Computed values

| compound | case | theory | remark | result |
|---|---|---|---|---|
| rock salt AlN with Mg on 25% of the cation sites and W on 8.33% of the cation sites | stress-free, one quasi-random Al32Mg12W4N48 cell | HSE06 on r²SCAN+rVV10 geometries | this method missed its lab check | computed electronic band gap (counting any defect levels) 1.84 eV |
| AbbA CbbC stacking of GaSe-type Ga$_{2}$SSe (S-Ga-Ga-Se from the bottom) on GaSe-type Ga$_{2}$SSe (Se-Ga-Ga-S from the bottom) | site order: bottom to top, uppercase = anion | HSE06 on r²SCAN+rVV10 geometries | not checked against measurements | computed electronic band gap 2.66 eV |